Calculated properties

PET-MAD-S 1.6 (machine-learned potential) run on MgZn2S2Se in I-4m2, applied [110]–[001] shear of +1.5% finished: average κL at 300 K = 13.36 W/m·K, in-plane (⊥ c) lattice thermal conductivity at 300 K = 14.64 W/m·K, directionally averaged lattice thermal conductivity at 300 K without isotope scattering = 13.89 W/m·K
PET-OMat-S+D3(BJ) (machine-learned potential) run on LaOI in P4/nmm finished: average κL at 300 K = 5.096 W/m·K, in-plane (⊥ c) lattice thermal conductivity at 300 K = 6.981 W/m·K, c-axis phonon thermal conductivity κph at T = 300 K = 1.327 W/m·K, directionally averaged lattice thermal conductivity at 300 K without isotope scattering = 5.099 W/m·K